Relaxed structures from a DFT study of these cases:
- a C vacancy with added 4 H near the interface of nitrided SiO2 on the polar faces of 4H-SiC
- a C vacancy near the interface of nitrided SiO2 on the polar faces of 4H-SiC

They can include metastable forms and reference structures, such as a clean host or a free molecule. Learned potentials proposed many of the starting structures, and made any amorphous part.

A periodic cell (C82H7N13O62Si122, charge +2), relaxed in r2SCAN:
286
Lattice="11.0972 0 0 -0.4268 11.089 0 -0.4669 -0.38 26.8402" pbc="T T T"
C 7.977 0.708 0.532
C 2.016 2.066 0.704
C 6.336 6.522 0.743
C 3.278 7.294 0.678
C 0.201 7.957 0.671
C 10.12 2.946 0.783
C 1.208 5.066 0.85
N 4.997 1.386 0.909
N 8.366 8.792 0.873
N 5.399 9.574 0.852
N 2.442 10.258 0.93
N 10.534 10.978 0.885
N 7.086 3.616 0.959
N 4.186 4.292 0.961
N 9.241 5.832 0.998
Si 7.097 10.015 1.227
Si 1.567 0.332 1.334
Si 9.718 1.143 1.283
Si 6.674 1.911 1.325
Si 3.748 2.596 1.335
Si 5.021 7.859 1.252
Si 1.986 8.558 1.307
Si 10.037 9.295 1.269
Si 4.132 10.765 1.333
Si 0.755 3.339 1.401
Si 8.768 4.143 1.407
Si 5.834 4.785 1.416
Si 2.938 5.522 1.403
Si -0.167 6.257 1.442
Si 8.041 7.084 1.385
C 1.568 0.385 3.233
C 9.673 1.139 3.197
C 6.702 1.867 3.226
C 3.706 2.601 3.243
C 4.987 7.779 3.181
C 1.984 8.502 3.213
C 10.115 9.245 3.194
C 7.123 10.033 3.168
C 4.137 10.741 3.23
C 0.737 3.344 3.277
C 8.82 4.095 3.285
C 5.847 4.835 3.292
C 2.876 5.569 3.279
C -0.131 6.295 3.301
C 7.972 7.065 3.27
Si 6.277 0.149 3.842
Si 0.286 1.613 3.848
Si 6.69 8.305 3.838
Si 3.705 9.011 3.829
Si 0.71 9.743 3.838
Si 8.829 10.492 3.821
Si 3.28 0.879 3.853
Si 8.399 2.36 3.865
Si 5.42 3.097 3.875
Si 2.446 3.837 3.884
Si 10.535 4.57 3.892
Si 7.548 5.336 3.902
Si 4.576 6.071 3.883
Si 1.581 6.787 3.873
Si 9.681 7.546 3.884
C 6.286 0.15 5.747
C 3.704 9.012 5.748
C 0.714 9.741 5.748
C 8.829 10.484 5.745
C 3.284 0.884 5.76
C 0.284 1.62 5.75
C 8.407 2.358 5.772
C 5.427 3.102 5.781
C 2.439 3.842 5.785
C 10.533 4.579 5.783
C 7.547 5.332 5.795
C 4.571 6.073 5.786
C 1.575 6.783 5.768
C 9.678 7.545 5.784
C 6.685 8.29 5.763
Si 1.564 0.382 6.323
Si 4.159 10.745 6.338
Si 9.68 1.112 6.369
Si 6.706 1.867 6.389
Si 3.724 2.61 6.372
Si 0.717 3.35 6.351
Si 8.82 4.091 6.382
Si 5.843 4.835 6.405
Si 2.868 5.573 6.391
Si -0.14 6.31 6.382
Si 7.968 7.058 6.401
Si 4.984 7.795 6.397
Si 1.993 8.501 6.353
Si 10.107 9.264 6.39
Si 7.122 10.005 6.384
C 1.569 0.394 8.231
C 4.17 10.757 8.232
C 9.69 1.103 8.269
C 6.707 1.873 8.296
C 3.718 2.619 8.294
C 0.702 3.364 8.264
C 8.816 4.094 8.268
C 5.836 4.832 8.31
C 2.867 5.576 8.292
C -0.146 6.312 8.274
C 7.969 7.053 8.309
C 4.975 7.795 8.314
C 1.98 8.494 8.252
C 10.113 9.268 8.309
C 7.118 10.002 8.301
Si 1.99 2.134 8.716
Si 2.457 10.225 8.7
Si 10.064 2.838 8.844
Si -0.113 -0.105 8.928
Si 7.984 0.632 8.925
Si 5.01 1.378 8.916
Si 7.123 3.604 8.925
Si 4.137 4.349 8.945
Si 1.152 5.116 8.87
Si 9.252 5.809 8.918
Si 6.258 6.561 8.941
Si 3.266 7.301 8.937
Si 0.277 8.019 8.927
Si 8.399 8.778 8.934
Si 5.405 9.517 8.929
H 2.595 1.213 10.154
H 2.583 10.15 10.153
C 10.088 2.816 10.702
C 1.162 5.073 10.741
C 8.002 0.633 10.837
C 5.053 1.426 10.84
C 2.12 1.952 10.828
C 7.145 3.615 10.829
C 9.246 5.786 10.829
C 6.246 6.568 10.847
C 8.387 8.781 10.841
C -0.077 -0.119 10.864
C 4.14 4.346 10.869
C 3.231 7.32 10.872
C 0.214 7.953 10.855
C 5.352 9.525 10.86
Si 0.708 3.317 11.124
Si 8.861 4.06 11.438
Si 7.971 7.044 11.448
Si 9.714 1.133 11.454
Si 6.753 1.904 11.463
Si 3.778 2.63 11.538
Si 5.87 4.838 11.493
Si 2.828 5.538 11.51
Si -0.161 6.223 11.494
Si 4.955 7.774 11.518
Si 10.091 9.251 11.501
H 1.612 9.852 11.505
Si 7.113 10.011 11.48
H 3.191 -0.04 11.552
Si 1.835 8.315 11.633
Si 4.293 10.869 11.614
Si 1.5 0.368 11.762
C 0.786 3.254 12.853
C 9.744 1.151 13.35
C 6.71 1.874 13.338
C 8.002 7.042 13.312
C 3.719 2.591 13.424
C 8.919 4.03 13.352
C 5.916 4.821 13.404
C 2.829 5.48 13.442
C -0.119 6.217 13.448
C 4.969 7.712 13.434
C 10.125 9.285 13.414
C 7.124 9.998 13.369
C 1.96 8.422 13.469
C 4.186 10.703 13.465
C 1.598 0.382 13.648
Si 2.234 3.714 13.903
Si -0.358 4.354 13.878
Si 7.676 5.314 13.94
Si 6.307 0.156 14.033
Si 0.354 1.825 13.959
Si 8.43 2.347 13.954
Si 5.462 3.123 14.042
Si 9.677 7.551 13.99
Si 6.707 8.246 13.997
Si 3.695 8.951 13.991
Si 8.82 10.533 13.98
Si 3.372 0.878 14.112
Si 4.562 5.945 14.078
Si 1.566 6.671 14.161
Si 0.709 9.684 14.176
C 0.74 3.304 15.186
O 7.964 5.417 15.549
H 6.713 8.239 15.476
O 8.448 2.19 15.589
O 3.477 8.915 15.605
O 8.592 10.736 15.608
O 3.686 0.981 15.718
O 4.55 5.666 15.708
N 9.512 7.736 15.694
N 6.359 0.424 15.756
N 5.423 3.11 15.789
N 1.635 6.735 15.917
N 0.735 9.373 15.895
Si 7.985 0.763 16.255
H 0.704 3.305 16.273
Si 5.117 1.481 16.37
Si 2.138 8.379 16.366
Si 8.994 6.276 16.464
O 10.364 5.395 16.717
Si 5.02 4.5 16.773
Si -0.637 8.728 16.765
Si 0.607 6.2 17.24
O 6.123 5.184 17.738
O 7.982 0.887 17.824
O 3.907 3.92 17.834
O 8.234 6.746 17.771
O 0.021 7.631 17.769
O 2.612 8.343 17.876
O 9.731 9.646 17.869
O 4.972 1.546 17.975
Si 6.882 6.355 18.561
O 1.164 5.607 18.652
O 5.978 7.691 18.692
O 0.305 0.603 18.812
Si 4.005 2.598 18.794
O 2.541 1.949 18.962
Si 10.018 10.448 19.25
Si 7.645 0.393 19.328
O 6.051 10.348 19.333
Si 2.491 8.818 19.41
O 2.091 10.382 19.369
Si 1.74 0.702 19.571
O 9.026 -0.235 19.837
Si 5.562 8.843 19.761
O 7.439 5.812 19.962
O 3.975 8.768 20.028
O 10.15 6.21 20.139
Si 0.691 6.345 20.071
O 1.452 7.8 20.133
O 7.417 1.744 20.172
O 4.617 2.861 20.248
O -0.361 9.775 20.571
Si 8.81 5.527 20.784
O 8.929 3.902 20.9
O 6.272 8.444 21.147
O 1.427 0.835 21.166
Si 7.923 2.719 21.38
O 1.2 5.605 21.418
Si 5.124 2.636 21.768
Si 0.217 10.652 21.838
O 6.55 3.388 21.942
O 5.413 1.081 22.146
O 8.575 6.17 22.235
O 7.578 10.447 22.177
O 8.667 1.844 22.526
Si 6.604 9.213 22.515
O 10.529 0.031 22.771
O 3.976 3.136 22.772
O 1.268 9.886 22.805
Si 8.979 0.329 23.012
Si 1.295 5.774 23.018
O 5.281 9.804 23.225
O 2.354 6.921 23.438
Si 5.264 0.235 23.518
Si 7.721 6.631 23.504
O 7.328 8.185 23.484
O 1.821 4.377 23.608
O 6.389 5.72 23.658
O -0.104 6.142 23.728
O 3.709 0.228 23.878
Si 3.185 3.667 24.064
Si 2.032 10.352 24.163
O 8.64 0.013 24.583
O 4.588 7.323 24.72
O 6.139 0.857 24.758
O 4.204 4.682 24.806
Si 5.297 5.866 24.828
O 8.624 6.541 24.823
Si 2.989 7.526 24.785
O 2.568 9.058 24.946
O 1.492 0.126 25.125
O 2.658 2.526 25.086
Si 10.117 6.059 25.082
O -0.06 2.163 25.194
O 8.255 2.376 25.341
Si 7.596 0.869 25.492
O 9.976 4.476 25.454
Si 1.415 1.652 25.663
Si 9.725 2.917 25.796
O 2.509 6.696 26.11
O -0.29 7.151 26.109
O 6.146 5.863 26.202
H 0.786 4.692 26.599

A periodic cell (C82H7N13O62Si122, charge +1, net moment 1 μB), relaxed in r2SCAN:
286
Lattice="11.0972 0 0 -0.4268 11.089 0 -0.4669 -0.38 26.8402" pbc="T T T"
C 7.982 0.702 0.538
C 2.024 2.06 0.707
C 3.285 7.287 0.686
C 0.207 7.949 0.678
C 10.127 2.94 0.788
C 6.341 6.514 0.75
N 5.004 1.378 0.916
C 1.215 5.06 0.854
N 8.372 8.786 0.88
N 5.405 9.566 0.859
N 2.449 10.25 0.934
N 10.54 10.971 0.889
N 7.093 3.608 0.968
N 4.194 4.284 0.966
N 9.248 5.824 1.002
Si 7.102 10.008 1.241
Si 1.574 0.325 1.345
Si 9.724 1.136 1.293
Si 6.679 1.903 1.34
Si 3.756 2.589 1.347
Si 5.028 7.851 1.266
Si 1.993 8.551 1.318
Si 10.043 9.289 1.281
Si 4.139 10.758 1.345
Si 0.762 3.335 1.41
Si 8.776 4.136 1.421
Si 5.841 4.777 1.428
Si 2.945 5.514 1.414
Si 8.048 7.076 1.395
Si -0.16 6.25 1.454
C 1.575 0.38 3.238
C 9.677 1.134 3.2
C 6.707 1.857 3.236
C 3.712 2.592 3.249
C 4.995 7.771 3.189
C 1.993 8.494 3.218
C 10.122 9.238 3.199
C 7.129 10.027 3.178
C 4.143 10.733 3.238
C 0.745 3.339 3.279
C 8.83 4.089 3.293
C 5.855 4.827 3.299
C 2.884 5.56 3.285
C -0.122 6.287 3.308
C 7.98 7.057 3.275
Si 6.7 8.297 3.849
Si 3.713 9.004 3.842
Si 0.718 9.736 3.848
Si 8.837 10.487 3.832
Si 6.279 0.14 3.861
Si 3.288 0.871 3.868
Si 0.291 1.612 3.856
Si 8.404 2.354 3.877
Si 5.424 3.089 3.889
Si 2.452 3.826 3.9
Si 10.546 4.561 3.911
Si 7.556 5.328 3.914
Si 4.584 6.062 3.894
Si 1.59 6.779 3.885
Si 9.69 7.538 3.895
C 0.283 1.622 5.743
C 0.726 9.734 5.749
C 8.839 10.48 5.748
C 6.283 0.139 5.769
C 3.29 0.874 5.768
C 8.409 2.353 5.776
C 5.43 3.092 5.787
C 2.447 3.829 5.792
C 10.548 4.569 5.799
C 7.558 5.324 5.801
C 4.581 6.062 5.79
C 1.586 6.775 5.776
C 9.691 7.537 5.79
C 6.697 8.282 5.767
C 3.716 9.001 5.756
Si 1.559 0.39 6.324
Si 9.685 1.114 6.377
Si 6.708 1.862 6.404
Si 3.726 2.597 6.401
Si 0.734 3.335 6.396
Si 8.833 4.084 6.398
Si 5.853 4.822 6.414
Si 2.877 5.557 6.402
Si -0.127 6.301 6.401
Si 7.981 7.049 6.41
Si 4.998 7.782 6.406
Si 2.007 8.493 6.362
Si 10.121 9.259 6.397
Si 7.133 9.998 6.394
Si 4.152 10.731 6.373
C 1.546 0.398 8.187
C 9.686 1.11 8.267
C 6.709 1.863 8.302
C 3.73 2.597 8.296
C 0.739 3.333 8.293
C 8.832 4.091 8.279
C 5.85 4.819 8.312
C 2.881 5.556 8.293
C -0.125 6.308 8.29
C 7.987 7.046 8.313
C 4.998 7.777 8.313
C 2.008 8.479 8.261
C 10.129 9.263 8.308
C 7.133 9.996 8.299
C 4.146 10.729 8.292
Si 2.389 10.243 8.695
Si -0.122 -0.094 8.92
Si 7.988 0.632 8.929
Si 5.006 1.371 8.932
Si 2.03 2.065 8.879
Si 10.094 2.84 8.865
Si 7.138 3.595 8.932
Si 4.148 4.321 8.947
Si 1.168 5.088 8.89
Si 9.275 5.806 8.93
Si 6.28 6.543 8.944
Si 3.295 7.273 8.941
Si 0.306 8.022 8.94
Si 8.422 8.771 8.938
Si 5.431 9.492 8.94
H 1.978 10.293 10.114
C 10.09 2.838 10.722
H 3.11 10.615 10.694
C -0.158 -0.078 10.846
C 7.984 0.636 10.836
C 5.046 1.403 10.841
C 2.055 2.007 10.769
C 7.16 3.61 10.834
C 1.176 5.088 10.762
C 9.288 5.807 10.839
C 6.289 6.537 10.846
C 8.447 8.77 10.84
C 4.156 4.303 10.864
C 3.306 7.222 10.863
C 0.315 8.025 10.866
C 5.482 9.466 10.853
Si 0.732 3.317 11.172
Si 9.679 1.16 11.45
Si 8.879 4.075 11.449
Si 8.004 7.045 11.449
H 2.997 9.542 11.373
Si 6.739 1.9 11.46
Si 3.714 2.577 11.487
Si 5.876 4.816 11.49
Si 2.853 5.496 11.512
Si -0.112 6.264 11.504
Si 5.012 7.737 11.508
Si 10.134 9.283 11.494
Si 7.172 9.991 11.468
Si 4.366 10.771 11.541
Si 1.985 8.329 11.619
H 1.667 10.21 11.618
Si 1.415 0.475 11.674
C 0.736 3.314 12.902
C 6.691 1.886 13.33
C 8.006 7.058 13.315
C 9.719 1.179 13.355
C 3.691 2.603 13.395
C 8.905 4.054 13.37
C 5.909 4.828 13.404
C 2.83 5.492 13.45
C 4.975 7.718 13.429
C 10.124 9.314 13.408
C 7.122 10.009 13.36
C 4.143 10.711 13.394
C -0.121 6.252 13.459
C 1.964 8.442 13.464
C 1.553 0.447 13.626
Si 2.213 3.731 13.918
Si -0.376 4.393 13.918
Si 7.666 5.333 13.943
Si 6.278 0.166 13.992
Si 0.329 1.866 13.983
Si 8.407 2.367 13.955
Si 5.429 3.128 14.016
Si 9.681 7.582 13.984
Si 6.71 8.261 13.991
Si 3.694 8.965 13.974
Si 8.813 10.559 13.973
Si 3.332 0.897 14.056
Si 4.56 5.955 14.076
Si 0.711 9.733 14.143
Si 1.566 6.697 14.153
C 0.721 3.343 15.23
H 6.715 8.256 15.472
O 8.402 2.201 15.593
O 7.95 5.453 15.556
O 3.496 8.932 15.595
O 8.572 10.748 15.606
N 6.322 0.416 15.724
O 3.659 0.966 15.67
O 4.558 5.681 15.712
N 9.51 7.771 15.693
N 5.386 3.108 15.771
N 1.637 6.765 15.915
N 0.744 9.407 15.874
Si 7.945 0.763 16.233
Si 5.077 1.472 16.332
H 0.701 3.334 16.319
Si 2.145 8.412 16.344
Si 8.981 6.318 16.46
O 10.348 5.437 16.731
Si -0.625 8.762 16.746
Si 5.015 4.499 16.759
Si 0.603 6.236 17.229
O 6.126 5.175 17.733
O 7.932 0.876 17.807
O 3.909 3.93 17.839
O 8.214 6.784 17.77
O 0.025 7.669 17.764
O 4.928 1.53 17.943
O 2.607 8.389 17.865
O 9.744 9.681 17.856
O 1.159 5.635 18.644
Si 6.87 6.355 18.551
O 5.946 7.678 18.705
O 0.287 0.638 18.832
Si 3.997 2.596 18.778
O 2.523 1.976 18.974
Si 10.01 10.468 19.243
Si 7.624 0.389 19.313
O 6.033 10.342 19.341
Si 2.475 8.842 19.399
O 2.076 10.408 19.38
Si 1.726 0.729 19.581
O 9.009 -0.234 19.822
Si 5.54 8.838 19.766
O 7.436 5.812 19.953
O 3.953 8.779 20.035
O 10.142 6.216 20.135
Si 0.683 6.364 20.06
O 1.436 7.822 20.125
O 7.406 1.741 20.162
O 4.625 2.834 20.235
O -0.373 9.797 20.571
Si 8.804 5.525 20.773
O 8.925 3.898 20.888
O 1.419 0.854 21.179
O 6.248 8.44 21.155
Si 7.917 2.714 21.367
O 1.194 5.626 21.41
Si 5.124 2.625 21.757
Si 0.21 10.663 21.84
O 6.546 3.387 21.931
O 5.423 1.076 22.151
O 8.572 6.156 22.232
O 7.584 10.433 22.171
O 8.657 1.837 22.514
Si 6.603 9.207 22.517
O 10.525 0.035 22.78
O 3.974 3.127 22.76
O 1.264 9.892 22.801
Si 8.972 0.326 23.01
Si 1.293 5.776 23.011
O 5.293 9.806 23.243
O 2.352 6.919 23.441
Si 5.269 0.236 23.527
Si 7.723 6.619 23.504
O 7.331 8.173 23.479
O 1.823 4.373 23.584
O 6.392 5.71 23.663
O -0.103 6.136 23.73
O 3.711 0.226 23.872
Si 3.183 3.662 24.052
Si 2.033 10.352 24.16
O 8.626 0.008 24.578
O 4.591 7.317 24.708
O 6.135 0.865 24.768
O 4.202 4.677 24.793
Si 5.297 5.86 24.829
O 8.628 6.533 24.821
Si 2.993 7.522 24.787
O 2.573 9.056 24.938
O 1.497 0.124 25.125
O 2.654 2.525 25.075
Si 10.121 6.052 25.089
O -0.058 2.157 25.199
O 8.261 2.369 25.343
Si 7.595 0.866 25.503
O 9.981 4.468 25.455
Si 1.419 1.648 25.67
Si 9.73 2.91 25.806
O 2.52 6.695 26.113
O -0.287 7.145 26.113
O 6.14 5.857 26.205
H 0.794 4.69 26.604

A periodic cell (C82H7N13O62Si122), relaxed in r2SCAN:
286
Lattice="11.0972 0 0 -0.4268 11.089 0 -0.4669 -0.38 26.8402" pbc="T T T"
C 7.971 0.714 0.523
C 2.011 2.073 0.699
C 6.329 6.532 0.746
C 3.275 7.302 0.682
C 0.197 7.966 0.671
C 10.115 2.954 0.776
C 1.204 5.078 0.843
N 5.392 9.579 0.849
N 4.99 1.391 0.902
N 8.359 8.8 0.87
N 2.436 10.264 0.924
N 10.528 10.985 0.876
N 7.079 3.624 0.952
N 4.179 4.302 0.957
N 9.238 5.843 0.99
Si 7.089 10.021 1.237
Si 1.562 0.338 1.34
Si 9.712 1.149 1.284
Si 6.665 1.917 1.328
Si 3.743 2.604 1.342
Si 5.014 7.868 1.27
Si 1.982 8.566 1.315
Si 10.031 9.304 1.275
Si 4.125 10.771 1.342
Si 0.75 3.352 1.4
Si 8.762 4.153 1.409
Si 5.827 4.793 1.421
Si 2.931 5.532 1.414
Si -0.17 6.268 1.449
Si 8.036 7.092 1.392
C 1.561 0.395 3.226
C 9.661 1.149 3.183
C 6.693 1.87 3.22
C 3.7 2.609 3.237
C 4.98 7.789 3.189
C 1.981 8.512 3.212
C 10.109 9.253 3.188
C 7.112 10.042 3.169
C 4.129 10.747 3.229
C 0.731 3.358 3.263
C 8.814 4.106 3.275
C 5.841 4.846 3.287
C 2.869 5.582 3.281
C -0.132 6.307 3.298
C 7.965 7.073 3.266
Si 0.275 1.63 3.838
Si 0.706 9.751 3.845
Si 8.821 10.501 3.823
Si 6.262 0.155 3.862
Si 3.276 0.886 3.862
Si 8.388 2.371 3.863
Si 5.415 3.106 3.878
Si 2.44 3.847 3.891
Si 10.53 4.582 3.896
Si 7.542 5.345 3.906
Si 4.569 6.079 3.896
Si 1.578 6.804 3.895
Si 9.676 7.553 3.887
Si 6.684 8.312 3.85
Si 3.696 9.022 3.851
C 0.263 1.644 5.712
C 0.709 9.751 5.739
C 8.819 10.494 5.732
C 6.26 0.151 5.768
C 3.277 0.892 5.751
C 8.388 2.371 5.755
C 5.424 3.11 5.765
C 2.435 3.853 5.775
C 10.527 4.594 5.773
C 7.542 5.34 5.789
C 4.567 6.08 5.788
C 1.575 6.81 5.789
C 9.673 7.548 5.773
C 6.68 8.296 5.763
C 3.697 9.02 5.764
Si 1.543 0.41 6.303
Si 9.665 1.133 6.349
Si 6.691 1.874 6.4
Si 3.723 2.617 6.376
Si 0.711 3.362 6.361
Si 8.818 4.099 6.387
Si 5.84 4.838 6.411
Si 2.862 5.58 6.409
Si -0.141 6.32 6.397
Si 7.966 7.063 6.407
Si 4.98 7.801 6.418
Si 1.992 8.536 6.408
Si 10.102 9.267 6.38
Si 7.113 10.012 6.397
Si 4.122 10.746 6.397
C 1.51 0.446 8.136
C 9.655 1.13 8.225
C 0.709 3.376 8.234
C 6.693 1.87 8.296
C 3.739 2.621 8.251
C 8.817 4.099 8.264
C 5.841 4.832 8.305
C 2.867 5.581 8.294
C -0.14 6.323 8.28
C 7.972 7.054 8.306
C 4.979 7.793 8.32
C 1.988 8.544 8.322
C 10.106 9.26 8.272
C 7.112 10.004 8.298
C 4.115 10.746 8.307
Si 10.927 -0.089 8.837
Si 2.017 2.146 8.78
Si 10.088 2.849 8.842
Si 7.977 0.638 8.924
Si 4.989 1.372 8.937
Si 7.125 3.596 8.927
Si 4.138 4.334 8.941
Si 1.152 5.104 8.885
Si 9.262 5.811 8.923
Si 6.265 6.555 8.944
Si 0.288 8.031 8.948
Si 8.407 8.779 8.935
Si 2.34 10.334 8.858
Si 3.272 7.302 8.971
Si 5.404 9.512 8.963
C 2.064 2.064 10.63
C -0.08 -0.114 10.736
C 10.105 2.824 10.697
Si 1.797 0.204 10.815
C 8.03 0.624 10.83
C 5.022 1.338 10.843
C 7.15 3.581 10.824
C 1.171 5.061 10.757
C 9.279 5.784 10.827
C 6.287 6.532 10.844
C 8.453 8.768 10.839
C 4.155 4.293 10.859
C 3.284 7.241 10.886
C 0.3 7.975 10.863
C 5.463 9.479 10.873
Si 0.752 3.273 11.154
H 3.123 9.59 11.265
Si 9.775 1.129 11.419
Si 6.733 1.853 11.447
Si 8.879 4.045 11.425
Si 8.009 7.036 11.44
Si 3.705 2.55 11.459
Si 5.875 4.801 11.475
Si 2.853 5.501 11.495
Si -0.11 6.24 11.485
Si 5.004 7.738 11.509
Si 10.172 9.273 11.469
Si 7.168 9.99 11.468
Si 1.971 8.407 11.622
Si 4.218 10.719 11.591
H 1.475 9.944 11.701
H 3.052 0.15 11.762
H 1.515 0.384 12.885
C 0.774 3.242 12.892
C 9.774 1.144 13.33
C 6.718 1.854 13.325
C 8.927 4.026 13.344
C 8.027 7.033 13.308
C 3.7 2.552 13.401
C 5.923 4.801 13.387
C 2.847 5.462 13.438
C -0.103 6.218 13.442
C 4.997 7.696 13.436
C 10.171 9.291 13.41
C 7.16 9.988 13.366
C 1.991 8.417 13.498
C 4.189 10.677 13.487
Si 8.448 2.333 13.918
Si 2.235 3.7 13.905
Si -0.348 4.359 13.883
Si 7.682 5.3 13.92
Si 6.32 0.135 14.01
C 1.588 0.398 13.979
Si 0.357 1.841 14.039
Si 5.454 3.098 13.998
Si 9.708 7.551 13.97
Si 6.734 8.239 13.986
Si 3.719 8.932 14.016
Si 8.86 10.531 13.96
Si 4.577 5.931 14.057
Si 1.585 6.659 14.142
Si 3.388 0.863 14.172
Si 0.738 9.674 14.24
C 0.724 3.354 15.222
O 7.952 5.408 15.541
H 6.747 8.232 15.468
O 8.478 2.182 15.564
O 3.517 8.847 15.642
O 8.651 10.728 15.603
N 6.411 0.408 15.747
O 4.576 5.662 15.699
N 9.537 7.713 15.692
O 3.759 0.977 15.771
N 5.457 3.104 15.763
N 1.637 6.676 15.923
N 0.767 9.304 15.957
Si 8.035 0.752 16.222
H 0.696 3.377 16.31
Si 5.194 1.48 16.365
Si 8.989 6.261 16.444
Si 2.168 8.305 16.372
Si 5.035 4.482 16.738
O 10.337 5.365 16.749
Si -0.613 8.674 16.783
Si 0.602 6.151 17.233
O 6.121 5.158 17.744
O 8.032 0.879 17.802
O 3.918 3.9 17.807
O 8.225 6.741 17.755
O 0.016 7.571 17.804
O 2.64 8.241 17.894
O 9.741 9.597 17.888
O 5.067 1.566 17.983
Si 6.878 6.341 18.537
O 1.16 5.559 18.66
O 5.968 7.675 18.683
O 0.313 0.582 18.803
Si 4.038 2.581 18.759
O 2.587 1.89 18.915
Si 10.024 10.427 19.241
Si 7.663 0.387 19.291
O 2.083 10.33 19.329
O 6.069 10.337 19.307
Si 2.503 8.771 19.398
Si 1.765 0.665 19.53
Si 5.57 8.838 19.74
O 9.037 -0.236 19.834
O 7.435 5.815 19.953
O 3.986 8.77 20.035
O 10.146 6.203 20.145
Si 0.689 6.321 20.057
O 1.465 7.769 20.149
O 7.415 1.73 20.152
O 4.595 2.862 20.24
O -0.358 9.767 20.576
Si 8.802 5.52 20.77
O 8.92 3.893 20.881
O 1.469 0.813 21.132
O 6.29 8.447 21.127
Si 7.914 2.708 21.356
O 1.185 5.583 21.416
Si 5.112 2.634 21.75
Si 0.231 10.657 21.822
O 6.542 3.381 21.918
O 5.405 1.08 22.131
O 8.566 6.147 22.231
O 7.605 10.433 22.178
O 8.654 1.842 22.511
Si 6.615 9.208 22.498
O 10.547 0.068 22.749
O 3.975 3.137 22.767
O 1.267 9.891 22.804
Si 8.992 0.335 23.004
Si 1.283 5.77 23.012
O 5.291 9.805 23.2
O 2.335 6.923 23.433
Si 5.271 0.233 23.504
Si 7.717 6.617 23.499
O 7.321 8.17 23.47
O 1.819 4.378 23.608
O 6.387 5.706 23.659
O -0.113 6.138 23.725
O 3.717 0.222 23.873
Si 3.183 3.666 24.061
Si 2.033 10.356 24.161
O 8.655 0.02 24.575
O 6.152 0.853 24.736
O 4.579 7.322 24.675
O 4.202 4.68 24.8
Si 5.29 5.87 24.824
O 8.621 6.542 24.817
Si 2.983 7.524 24.778
O 2.566 9.058 24.938
O 1.493 0.133 25.116
O 2.656 2.521 25.074
Si 10.113 6.061 25.087
O -0.061 2.168 25.188
O 8.257 2.377 25.328
O 9.971 4.476 25.444
Si 7.602 0.868 25.491
Si 1.412 1.656 25.668
Si 9.723 2.919 25.798
O 2.522 6.699 26.106
O -0.293 7.159 26.102
O 6.13 5.89 26.197
H 0.788 4.711 26.593
